r2SCAN meta-GGA predicts that an O atom (bonded to 1 Ga and 2 Zn; to 1 Ga and 3 Zn without the defect; 2.66 Å from the defect) at interstitial H (charge +1; as a hydroxyl; nearest metals Ga at 2.4 Å, Ga at 2.6 Å, Zn at 2.6 Å, Zn at 2.6 Å and Zn at 2.6 Å) in amorphous ternary oxide containing gallium and zinc in a mole ratio of 1 to 1 (remark: not checked against measurements; a learned potential made the glass; includes a lasting rearrangement of the glass; without the cell's charged background, about 0.2 eV higher per unit of positive charge; with the core hole its sign may differ) has an O 1s BE shift (initial state only) vs. mean O BE of the defect-free film of -0.51 eV and a ΔE_B(O 1s, initial state) with respect to the same site in the defect-free cell of -0.37 eV. ωB97M-V//ωB97X-D3(BJ) gives the dissociation of PCl2Br⁻ into PClBr and Cl⁻ in the gas phase (remark: not checked against measurements) a dissociation energy at 0 K of 1.14 eV. r2SCAN meta-GGA predicts that H migration by the interstitial mechanism in W [Pm-3n] (at the highest saddle for diffusion in three dimensions, H next to 3 W) has a minimum H-W distance of 1.77 angstrom, a shortest distance from H to any W site of the undistorted host lattice of 1.68 angstrom and a jump length of H of 1.20 angstrom. ωB97M-V//ωB97X-D3(BJ) predicts that the polar dissociation of an isolated RuO3F2 molecule to RuO2F2⁺ and O⁻ by electron impact (remark: not checked against measurements; spin-contaminated) has a thermochemical onset at 0 K of 11.11 eV. r2SCAN meta-GGA predicts that an O atom (bonded to 1 In and 3 Zn; 3.86 Å from the defect) at an O vacancy holding two H (charge 0; as two H on metals; the missing O was bonded to 2 In, 1 Ga and 1 Zn; nearest metals Ga at 1.7 Å, Zn at 2.1 Å, In at 2.5 Å, In at 2.8 Å and Ga at 2.9 Å) in InGaZnO4 (amorphous, low density, 5.53 g/cm³) (remark: not checked against measurements; a learned potential made the glass; with the core hole its sign may differ) has an O 1s BE shift (initial state only) vs. mean O BE of the defect-free film of 0.50 eV and a ΔE_B(O 1s, initial state) with respect to the same site in the defect-free cell of -0.05 eV. rev-vdW-DF2 gives the loss of one H atom from adsorbed C2H5 to the Ru(0001) surface, leaving CH3CH* and H* (remark: this method missed its lab check) an energy barrier for the surface reaction from the adsorbed initial state of 0.23 eV. rev-vdW-DF2 predicts that CH3CH(CH3)NC(CH3)NC(CH2)CH3* dissociation to CH3CH(CH3)NC(CH3)NC(CH)CH3* + H* on the NiAl(110) surface exposing both Al and Ni (remark: this method missed its lab check) has an energy barrier for the surface reaction from the adsorbed initial state of 0.75 eV. PBEsol + transition-state theory with r2SCAN vibrations gives ditantalum silicide [I4/mcm, #140] (stoichiometric composition) (remark: the same calculation in r2SCAN missed its lab check on diffusion in compounds; a lower path may exist) an in-plane (basal) diffusion activation energy Q of Si at 300 °C (net atomic transport, not tracer) of 6.51 eV, a log10 of the mass-transport (not tracer) diffusion coefficient of Si in cm²/s at 100 °C in the basal plane of -87.1, a log10 of the mass-transport (not tracer) diffusion coefficient of Si in cm²/s at 300 °C in the basal plane of -56.4 and a log10 of the mass-transport (not tracer) diffusion coefficient of Si in cm²/s at 400 °C in the basal plane of -47.9. a collision-limit estimate on ωB97M(2)//PBE0-D3(BJ) with Lindemann falloff predicts that the gas-phase reaction WOI3 → WI3 + O (remark: not checked against measurements) has an upper-limit log10 k (k in s⁻¹) at 300 °C with 100 Pa of N2 as bath gas of -47.6. r2SCAN+rVV10 gives a cluster of 2 Rh atoms on Si(100)-(2×1) whose dimers each bear one NH2 group and one H atom, with the NH2 groups confined to one side of the row (putative ground state, reactive adsorption included) (remark: may include a change of the surface itself; an atom lies within the surface; it reacts with the surface, and a lower structure may well be missing) a min. d(Rh–Rh), intracluster of 2.99 angstrom, a min. distance to a surface silicon atom of 2.26 angstrom, an overall charge state of the cluster from Bader charge analysis of -1.51 e, a Hirshfeld-partitioned net spin moment on the supported cluster of 0.0 Bohr magnetons and an energy to detach the cluster from the support with its shape held frozen (positive if bound) of 8.81 eV. r2SCAN meta-GGA gives an O atom (bonded to 1 In, 1 Ga and 2 Zn; 2.82 Å from the defect) at interstitial H (charge +1; as a hydroxyl; nearest metals Zn at 2.5 Å, Zn at 2.5 Å, In at 2.7 Å, Zn at 2.7 Å and In at 3.0 Å) in amorphous In-Ga-Zn-O (In:Ga:Zn = 2:1:3) (remark: such values missed their lab check; a learned potential made the glass; the sign means little, as η is near 1) a ¹⁷O C_Q of -3.61 MHz and a η (EFG) of 0.96. HSE06-D3(BJ)//r2SCAN+rVV10 gives the reaction Si2H6(g) → Si2H5* + H* (dissociative adsorption) at the two atoms of one dimer (bare Si and bare Si) on clean, fully strained Si0.5Ge0.5(001)-2×1, lattice-matched in plane to Si (strain −2.0%) (surface supercell of 2.36 nm²) (remark: not checked against measurements; one random arrangement of the alloy) a pre-reaction adsorption energy, negative when bound of -0.77 eV and a product energy referenced to the separated reactants of -2.69 eV. r2SCAN-D4//ωB97X-D3(BJ) predicts that the ionizing collision of an electron with a free TaF2Cl3 molecule producing TaF2Cl2 + Cl⁺ + 2e (remark: not checked against measurements) has a thermochemical onset at 0 K of 17.18 eV. DD-PBE0 on HSE06 geometries predicts that a N atom occupying an O lattice site complexed with the Al vacancy in α-aluminum(III) oxide [R-3c, #167] (charge -1, spin 1/2, about C1 symmetry, nucleus: O with 4 Al at 1.84 to 1.94 Å, 2.42 Å from the atom with the most spin) has a ¹⁷O isotropic hyperfine coupling constant of -12.0 MHz, an A_dip(¹⁷O) (A∥ = A_iso + 2A_dip) of -4.62 MHz, an eQV_zz/h at the ¹⁷O nucleus of 2.03 MHz and a net spin within the atom's Voronoi cell of 0.025 electrons. PBEsol ΔSCF on r2SCAN+rVV10 geometries predicts that a C atom (bonded to H, N and C; one of 2 alike) of intact adsorbed pyridine on a-Si3N4 with 4.3 NH2 sites and 4.3 NH sites per nm² of surface (at a coverage of 0.86/nm²) (remark: its lab check passed, but had no case like this; one small patch, and a learned potential made the glass; the surface is metastable, as it has a lower form; less sure, as electrons probably drifted into a level that the hole pulls down) has a C 1s core-level binding energy (CLBE, from the surface's pre-adsorption vacuum level, aligned to one measured peak) of 290.14 eV. r2SCAN+rVV10 gives monoclinic ZrO2, space group P21/c, with Te substituted on 6.25% of the cation sublattice (σ = 0, single SQS configuration, Zr30Te2O64) (remark: not checked against measurements) a Hill bulk modulus, B_H of 184 GPa and a shear modulus G (VRH) of 88 GPa. optB86b-vdW on r2SCAN geometries gives a Mn atom occupying an Al lattice site in scandium trialuminide [Pm-3m, #221] (element-rich limits at μ_i = μ_i(pure element) or where a vacancy formation energy reaches zero, other compounds neglected) (remark: not checked against measurements) an E_sol(Mn), Al-rich, μ_Mn = E_bulk(Mn) of 0.58 eV and an E_sol(Mn), Sc-rich, μ_Mn = E_bulk(Mn) of -0.06 eV. r2SCAN meta-GGA gives an O atom (bonded to 1 In and 3 Zn; 3.90 Å from the defect) at interstitial H (charge -1; as a hydroxyl; nearest metals Ga at 2.3 Å, Ga at 2.4 Å, Zn at 2.6 Å, Zn at 2.6 Å and Zn at 2.6 Å) in amorphous In-Ga-Zn-O (In:Ga:Zn = 2:1:1) (remark: not checked against measurements; a learned potential made the glass; it may ionize in a larger cell; metals trap two of the electrons, and in HSE06 such forms are almost never as stable as charge +1; without the cell's charged background, about 0.2 eV higher per unit of positive charge; with the core hole its sign may differ) an O 1s BE shift (initial state only) vs. mean O BE of the defect-free film of 0.37 eV and a ΔE_B(O 1s, initial state) with respect to the same site in the defect-free cell of -0.14 eV. optB88-vdW//rev-vdW-DF2 predicts that CCHCCHC/Rh(111) (remark: the same calculation in rev-vdW-DF2 missed its lab check) has a formation energy relative to CH4(g) and H2(g) of 6.02 eV. optB88-vdW//rev-vdW-DF2 predicts that SiCl3OCH3 on the Si-terminated (10-12) surface of TaSi2 (remark: the same calculation in rev-vdW-DF2 missed its lab check on binding energies) has a harmonic Gibbs free energy of adsorption at 10 Pa and 200 °C of 0.65 eV, a harmonic Gibbs free energy of adsorption at 10 Pa and 300 °C of 0.91 eV and a harmonic Gibbs free energy of adsorption at 10 Pa and 400 °C of 1.16 eV. ωB97M-V//ωB97X-D3(BJ) predicts that the ionizing collision of an electron with a free TiCl2Br2 molecule producing TiCl2Br + Br⁺ + 2e (remark: not checked against measurements; unsure, as CCSD(T) disagrees) has a thermochemical onset at 0 K of 14.55 eV. LAK on r2SCAN geometries predicts that a Ga atom (bonded to 5 O; 3.83 Å from the defect) at interstitial H (charge -1; as a hydroxyl; nearest metals Ga at 2.4 Å, In at 2.4 Å, Ga at 2.6 Å, Ga at 2.7 Å and Ga at 3.3 Å) in amorphous In-Ga-Zn-O (In:Ga:Zn = 1:4:1) (remark: such values missed their lab check; a learned potential made the glass; metals trap two of the electrons, and in HSE06 such forms are almost never as stable as charge +1; includes a lasting rearrangement of the glass) has a ⁷¹Ga quadrupole coupling constant (C_Q) of 23.1 MHz. PBE0-D3(BJ) predicts that gaseous [Sr(NEt2)2]2 has a permanent dipole moment of 8.76 D, a HOMO level of -3.97 eV, a calculated frontier orbital energy gap of 2.79 eV, a vibrational zero-point energy of 1439.6 kJ mol⁻¹, a standard molar entropy at 298 K of 849 J/(mol K) and a wavenumber of the strongest IR-active mode in the harmonic approximation of 2847 cm-1. r2SCAN + transition-state theory with r2SCAN vibrations gives iridium monosilicide [Pnma, #62] (Si excess of 0.2 at.%) (remark: this method missed its lab check on diffusion in compounds; the perfect crystal would probably distort at 0 K; a lower path may exist; the crystal distorts easily, so it may depend on the cell; may not be converged with the cell's size) an activation energy for net-transport (non-tracer) diffusion of whole formula units along the b axis at 300 °C of 2.53 eV, a log10 D_b of whole formula units (D_b in cm²/s, net transport along b, not tracer) at 100 °C of -40.5, a log10 D_b of whole formula units (D_b in cm²/s, net transport along b, not tracer) at 300 °C of -28.5, a log10 D_b of whole formula units (D_b in cm²/s, net transport along b, not tracer) at 400 °C of -25.2, an Arrhenius prefactor for net mass transport of formula units along [010], non-tracer diffusivity of 5e-07 cm²/s and a ΔV* of the net-transport diffusivity of whole formula units (not tracer), along b of 1.10 atomic volumes.